[PBEsol with a finer k-mesh on r2SCAN+rVV10 geometries] (001)-oriented polar orthorhombic Hf₀.₅Zr₀.₅O₂ (space group Pca2_1) between short-circuited tantalum-terminated TaN(111) electrodes, 8 cation planes thick, ordered alloy, rock-salt TaN strained to fit the film, abrupt single-domain model, polarization counted from cubic fluorite, with 1/2 O added and 1/2 H added for each outermost cation at its top interface, polarized away from the top interface (remark: not checked against measurements; an electrode reconstructed; an electrode reconstructed in the reference capacitor; includes any change in the interface's reconstruction): energy change from the stoichiometric interface (relative to O2 and H2 at 0 K, uncorrected) = -5.23 eV per OH added